First-principles data

At the DFT (r2SCAN) level, Li on Mo's site in amorphous MoN (mean over sites) (remark: not checked against measurements; a learned potential made the glass; other atoms move most in some hops; only 2 sites gave a value; sites were chosen for an easy hop of the host's atom) shows a barrier to hop into a neighbouring Mo vacancy of 0.48 eV.